{"formula": "(31-44) twin boundary in Mg-type Hf", "xc": "DFT-r2SCAN", "remark": "may depend on the cell's size", "largest interstitial void radius, measured to the nearest nucleus [angstrom]": 2.25}
{"formula": "asymmetric 52.2° grain boundary (3 -4 0)/(2 -11 10) (Σ75) in fcc Rh", "xc": "DFT-r2SCAN", "largest interstitial void radius (void center to nearest nucleus) [angstrom]": 2.19}
{"formula": "Σ75 (7-51)[11-2] symmetric tilt grain boundary in fcc Ir", "xc": "DFT-r2SCAN", "largest interstitial void radius, measured to the nearest nucleus [angstrom]": 2.11}
{"formula": "asymmetric 54.0° grain boundary (-2 -11 8)/(-4 -1 2) (Σ63) in CsCl-type NiAl", "xc": "DFT-r2SCAN", "remark": "may depend on the cell's size", "largest interstitial void radius (void center to nearest nucleus) [angstrom]": 1.94}
{"formula": "Σ7 (21-30)[0001] symmetric tilt grain boundary in hcp Re", "xc": "DFT-r2SCAN", "largest interstitial void radius, measured to the nearest nucleus [angstrom]": 2.01}
{"formula": "the Σ3 (112)[1-10] symmetric tilt grain boundary in fluorite NiSi2", "xc": "DFT-r2SCAN", "largest interstitial void radius, measured to the nearest nucleus [angstrom]": 2.33}
{"formula": "asymmetric 61.9° grain boundary (1 -5 5)/(-7 -1 1) (Σ17) in fcc Al", "xc": "DFT-r2SCAN", "largest interstitial void radius (void center to nearest nucleus) [angstrom]": 2.32}
{"formula": "the (112) twin boundary in monoclinic HfO2", "xc": "DFT-r2SCAN", "remark": "a lower structure may exist", "largest interstitial void radius, measured to the nearest nucleus [angstrom]": 2.23}
{"formula": "the (30-32) twin boundary in WC-type MoP", "xc": "DFT-r2SCAN", "largest interstitial void radius, measured to the nearest nucleus [angstrom]": 2.44}
{"formula": "Σ9 (221)[1-10] symmetric tilt grain boundary in diamond-cubic Si", "xc": "DFT-r2SCAN", "largest interstitial void radius, measured to the nearest nucleus [angstrom]": 2.63}
{"formula": "67° (1 -2 0)/(-1 -4 2) asymmetric grain boundary in MnP-type RhSi", "xc": "DFT-r2SCAN", "largest interstitial void radius (void center to nearest nucleus) [angstrom]": 2.29}
{"formula": "Σ75 (7-51)[11-2] symmetric tilt grain boundary in bcc Mo", "xc": "DFT-r2SCAN", "largest interstitial void radius, measured to the nearest nucleus [angstrom]": 2.11}